surface reaction BH2OC(CH3)(CHC(CH3)(O))_ads → acac_ads + BH2_ads on Mo(110), acac: acetylacetonate by rev-vdW-DF2 (remark: not checked against measurements) -> reaction energy relative to isolated adsorbed species, without coadsorbate interactions -0.39 eV
surface reaction SiHOC(CH3)(CHC(CH3)(O))_ads → acac_ads + SiH_ads on Rh(211), acac: acetylacetonate by RPBE//rev-vdW-DF2 (remark: not checked against measurements; a bond is so stretched that an adsorbate may be little more than its pieces) -> reaction energy relative to isolated adsorbed species, without coadsorbate interactions -0.77 eV
H/Ru(0001) (θ = 1 ML, fcc hollows), reaction MoCl5 → MoCl4* + Cl*, slab cell with a surface area of 1.01 nm² by optB88-vdW//r2SCAN+rVV10 (remark: not checked against measurements) -> energy of the adsorbed products relative to the separated reactants, with surface annealing -0.81 eV
hydroxylated α-quartz SiO2(0001) (9.7 geminal silanols/nm²), etch step (*O)2SiF(OH) + HF(g) + NH3(g) → (*O)2SiF2 + H2O(g) + NH3(g) (HF replacing OH, with NH3 as the proton's relay), 1.44 nm² slab model by rev-vdW-DF2//r2SCAN+rVV10 (remark: not checked against measurements) -> energy of the separated products relative to the separated reactants 0.12 eV, ΔE_rxn from isolated reactants to adsorbed products (before desorption) -0.65 eV, combined desorption energy of the two volatile products 0.77 eV
SiH2F2* dissociation into SiHF2* and H* on the Si-terminated C49-TiSi2(021) surface (a < c < b) by rev-vdW-DF2 (remark: not checked against measurements) -> reaction energy relative to isolated adsorbed species, without coadsorbate interactions -0.90 eV
the reaction TiNI2* + H* → TiNI* + HI* on N/Ti-terminated TiN(100) by r2SCAN+rVV10//rev-vdW-DF2 (remark: this method puts whole depositions too far uphill) -> reaction energy relative to isolated adsorbed species, without coadsorbate interactions 2.47 eV
H-covered Si(001)-2×1 with rebonded SB steps, reaction H* + H* → H2(g) (recombinative desorption) at the two atoms of the upper terrace's last dimer (Si-H and Si-H), 4.73 nm² cell by r2SCAN+rVV10 (remark: not checked against measurements; a bare dimer is flat rather than buckled in some state) -> reaction energy including product desorption 2.09 eV, reaction energy to the adsorbed products, before desorption 2.07 eV, product desorption energy 0.02 eV
W (110), bare, reaction Hf(OtBu)4 → C16H35HfO4* + H* (by C-H scission; Hf(OtBu)4 = tetrakis(tert-butoxo)hafnium) at a full inhibitor layer of acetic acid (bound by AcOH → C2H3O2* + ½ H2; 7.4 per nm²), less one molecule per cell,, slab cell with a surface area of 1.48 nm² by r2SCAN+rVV10 (remark: not checked against measurements) -> reaction energy to the adsorbed products, relative to the separated reactants 2.28 eV